First-principles data

formula & symmetry & functional & result \\
\hline
ZrV2C & Cmcm & DFT (r2SCAN) & formation energy from the elements -0.4 eV per atom \\
HfTi2AlN & Cmcm, no. 63 & r²SCAN+SOC & electronic density of states near the Fermi level (within about 0.4 eV) 0.516 states/eV per atom \\